DFT results

- cubic La2O3 (Ia-3): r2SCAN+rVV10 elastic shear modulus 42 GPa, elastic modulus 113 GPa